First-principles data

Crystal & System & Theory & Remark & Energy of the substitutional Ge above the most stable state of Ge there [eV] & Energy of the pair of substitutional Ge and a vacancy on Ru sites above the most stable state of Ge there [eV] \\
\hline
germanium interfacial diffusion at the coincidence-lattice interface of Ru(0001) against Ti-terminated TiN(111) & 16:13 supercell match, relative rotation 13.9°, with the strain (0.3% and 0.3%) applied to TiN & RPBE & the same calculation in r2SCAN missed its lab check; an idealized interface & 0.00 & 1.26 \\